Calculated properties

## SiH2(NHtBu)2 adsorbed on amorphous Al2O3 with 7.2 F per nm², coverage 0.45 per nm², intact
r2SCAN+rVV10 results
remark: one small patch, and a learned potential made the glass; the surface is metastable, as it has a lower form; a bond of the surface opens
shortest bond from adsorbate N to surface Al: 2.01 Å
largest adsorption-induced change in Si-N bond length: 0.127 Å
largest adsorption-induced change in C-N bond length: 0.076 Å
largest adsorption-induced change in Si-H bond length: -0.020 Å